gas-phase oxidative-addition pathway from NiCl2 + CH3CH2I to Ni(C2H5)Cl2I; r2SCAN-D4//ωB97X-D3(BJ) (remark: the same calculation in ωB97M-V missed its lab check on activation energies; the saddle lies below the product; backside and radical paths weren't searched); activation enthalpy at 298 K (from separated reactants, triplet path): 24.8 kJ/mol